{"compound": "Li3AmSb2", "space_group": "P-3m1", "system": "at 300 K", "method": "r2SCAN meta-GGA", "remark": "metallic, and in good metals electrons carry most of the heat; the lattice part leaves out scattering by electrons, so may be too high", "lattice thermal conductivity [W/(m K)]": 4.3, "isotopically pure lattice thermal conductivity [W/(m K)]": 4.4, "lattice thermal conductivity in 100 nm grains [W/(m K)]": 2.6, "lattice thermal diffusivity [mm²/s]": 2.6, "isochoric heat capacity [MJ/(m³ K)]": 1.70, "heat capacity weighted anharmonic linewidth percent of frequency": 2.9}
{"compound": "Ni16Zr6Si7 G-phase", "method": "r2SCAN meta-GGA", "resistivity rise at 300 K [% per K]": 0.39, "resistivity at 77 K [μΩ cm]": 7.5, "resistivity of 8nm wire along best of three axes at 300 K [μΩ cm]": 100, "current weighted mean free path at 300 K [nm]": 4.1, "Drude lifetime at 300 K [fs]": 20, "electronic thermal conductivity by Wiedemann Franz at 300 K [W/(m K)]": 10}
{"compound": "antiperovskite AuRb3O", "method": "r²SCAN+SOC", "remark": "The undoped crystal's own electrons and holes change the coefficient by 10 μV/K or more up to 10¹⁹ per cm³ at 300 K, up to 10²⁰ at 600 K and up to 10²¹ at 900 K, and the second set's often at heavier doping and lower temperature too. Those values, of which some even have their sign reversed, hang on the gap, and on giving electrons and holes the same relaxation time. r2SCAN usually makes a gap too narrow. HSE06 gives these bands a gap of 0.94 eV", "undoped conductivity over relaxation time (300 K) [×10¹⁸ per Ω m s]": 0.15, "undoped conductivity over relaxation time (600 K) [×10¹⁸ per Ω m s]": 2.7, "undoped conductivity over relaxation time (900 K) [×10¹⁸ per Ω m s]": 8.5}
{"compound": "Pt2TbSi2", "space_group": "I4/mmm, No. 139", "method": "r2SCAN meta-GGA", "highest phonon frequency [cm-1]": 451, "mean phonon frequency [cm-1]": 178, "Debye temperature of the mean phonon frequency [K]": 342, "widest phonon gap [cm-1]": 127, "zero point energy [meV/atom]": 33.2, "isochoric specific heat at 298 K [J/(g K)]": 0.189}